{"compound": "La4RhO7", "space_group": "C2/m", "method": "r²SCAN", "local magnetic moment on Rh [μ_B]": 0.60}